DFT results

When YMnCo₄ (space group F4̄3m, No. 216) is calculated with rev-vdW-DF2, the average DOS within approximately ±0.4 eV of the Fermi level is 1.120 states/eV per atom, the spin polarisation in the vicinity of the Fermi level is -61.69 % and the maximum local spin moment is 3.620 Bohr magnetons. When neutral v_Ta (site 2 of 3) in Hf₂Ta₃VC₆ (space group P3m1, No. 156) (48-atom supercell) is calculated with HSE06, the average DOS within approximately ±0.4 eV of the Fermi level is 0.198 states/eV per atom. We ran r²SCAN+D3(BJ)+SOC on neutral As_P in La₂Pd₂PAsO₂ (space group P4mm, No. 99) (32-atom supercell) and found that its average DOS within approximately ±0.4 eV of the Fermi level is 0.380 states/eV per atom. We ran rVV10 on Ta4SeS7 (space group R3m) and found that its average DOS within approximately ±0.4 eV of the Fermi level is 0.475 states/eV per atom, its isotropic shear modulus μ (Hill approximation) is 22.33 GPa, its Young's modulus (Voigt–Reuss–Hill average) is 57.57 GPa, its maximum phonon frequency at Γ (simulation cell) is 353.9 1/cm, its mixing energy relative to TaSe₂ and TaS₂ in the R3̄m structure is 0.482 meV per atom and its polycrystalline Poisson's ratio ν (Hill average) is 0.289. When D022 titanium trialuminide is calculated with r²SCAN+SOC, the average DOS within approximately ±0.4 eV of the Fermi level is 0.423 states/eV per atom. When rock-salt gallium(III) arsenide (space group Fm3̄m, No. 225) is calculated with MS-B86bl, the average DOS within approximately ±0.4 eV of the Fermi level is 0.477 states/eV per atom. We ran HSE06 on P substituting for N (next to 3 Hf and 3 Mo) in HfZr2MoN4 (space group P3m1) (1 in 16) and found that its average DOS within approximately ±0.4 eV of the Fermi level is 0.265 states/eV per atom. We ran r²SCAN+SOC on Pd substituting for Ru in CsCl-type RuSi (space group Pm-3m) (1 in 16) and found that its average DOS within approximately ±0.4 eV of the Fermi level is 0.281 states/eV per atom. We ran HSE06 on neutral Cu_Sn (site 2 of 2) in Pd₁₂CuSn₃ (space group P4/mmm, No. 123) (32-atom supercell) and found that its average DOS within approximately ±0.4 eV of the Fermi level is 0.478 states/eV per atom. We ran HSE06 on Co2HfSi2 (space group I4/mmm) and found that its average DOS within approximately ±0.4 eV of the Fermi level is 0.287 states/eV per atom. When AlGaSn2Te2 (space group P2/m) is calculated with LDA, the average DOS within approximately ±0.4 eV of the Fermi level is 0.160 states/eV per atom. We ran PBEsol on Au_Ni in L12 Ni₃Ge (8.33% Au substitution) and found that its average DOS within approximately ±0.4 eV of the Fermi level is 0.524 states/eV per atom. When neutral Cᵢ in CaBi (space group P4/mmm, No. 123) (32-atom supercell) is calculated with PBEsol (remark: doubtful), the average DOS within approximately ±0.4 eV of the Fermi level is 0.392 states/eV per atom. When Br_Se in TaMoS₃Se (space group R3m, No. 160) (1/4 substitution) is calculated with r²SCAN+SOC, the average DOS within approximately ±0.4 eV of the Fermi level is 0.384 states/eV per atom. When HfNb₃O₈ (space group R3̄m, No. 166) is calculated with HSE06, the average DOS within approximately ±0.4 eV of the Fermi level is 0.382 states/eV per atom. When neutral V_Si in Ba₂Au₃Si (space group Pmm2, No. 25) (24-atom supercell) is calculated with HSE06, the average DOS within approximately ±0.4 eV of the Fermi level is 0.422 states/eV per atom.